*SiH(CH3)3 → *Si(CH3)3 + *H over Mo(110) was studied in optB88-vdW//rev-vdW-DF2 (remark: the same calculation in rev-vdW-DF2 missed its lab check; the path may rise further; it probably has a faster way to split; only an estimate, as no saddle converged), where its activation barrier from the adsorbed reactant equals 0.22 eV and its energy of the transition state relative to the gas-phase reactant equals -0.26 eV.

the reaction Ru(C2H5)Cp(CO)2* → Ru(C2H5)Cp(CO)* + CO* on Ru(0001) precovered with 10.1 H per nm² (cell cross-section 1.59 nm^2) was studied in r2SCAN+rVV10//rev-vdW-DF2 (remark: the same calculation in rev-vdW-DF2 missed its lab check on clean surfaces' barriers; the search may have missed a lower arrangement of the layer), where its activation barrier from the adsorbed reactant equals 0.15 eV, its energy of the transition state relative to the gas-phase reactant equals -2.76 eV and its energy of the transition state less that on the clean surface, both relative to the gas equals 0.40 eV.

the surface reaction cyclo[CH2CH2CH2CHCHCH](ads) → chd(ads) + H(ads) on Rh(211) (chd: 1,3-cyclohexadiene) was studied in r2SCAN+rVV10//rev-vdW-DF2 (remark: the same calculation in rev-vdW-DF2 missed its lab check; the slab's lower magnetic state isn't used), where its activation barrier from the adsorbed reactant equals 0.26 eV.

Within r2SCAN+rVV10//rev-vdW-DF2, the reaction IrCl* → Ir* + Cl* on Ir(111) precovered with 9.7 O per nm² (1.03 nm² cell) (remark: the same calculation in rev-vdW-DF2 missed its lab check on clean surfaces' barriers; the layer rearranges into a higher form than its reference, and a lower one may exist; the barrier may be too high, as the path starts above the reactants' lowest state; the saddle has no imaginary mode on a rigid slab; the search may have missed a lower arrangement of the layer) is found to have an activation barrier from the adsorbed reactant of 2.08 eV and a reverse activation barrier from the separately adsorbed products of 1.46 eV.

SiH3* → SiH2* + H* on the Si-terminated (10-11) surface of hexagonal MoSi2 was studied in rev-vdW-DF2 (remark: this method missed its lab check), where its activation barrier from the adsorbed reactant equals 0.00 eV.

the reaction Ti(CH3CH(CH3)O)2* → Ti(CH3CH(CH3)O)* + CH3CH(CH3)O* on Si-terminated C49-TiSi2(021) (axes a < c < b) was studied in rev-vdW-DF2 (remark: this method missed its lab check; the surface itself rearranges), where its activation barrier from the adsorbed reactant equals 0.53 eV.

Within rev-vdW-DF2, the reaction Mo(N(CH3)2)(NH)* → Mo(N(CH3)2)* + NH* on Mo/N-terminated β-Mo2N(001) (remark: this method missed its lab check) is found to have an activation barrier from the adsorbed reactant of 1.49 eV.

Within rev-vdW-DF2, the reaction Me-amd* → CH3CNCH3* + CH3N* on Ru/Si-terminated CsCl-type RuSi(110) (Me-amd: N,N'-dimethylacetamidinate) (remark: this method missed its lab check) is found to have an activation barrier from the adsorbed reactant of 1.31 eV.

the reaction CCCC* → 2 C2* on Si-terminated TaSi2(10-12) was studied in rev-vdW-DF2 (remark: this method missed its lab check), where its activation barrier from the adsorbed reactant equals 1.43 eV.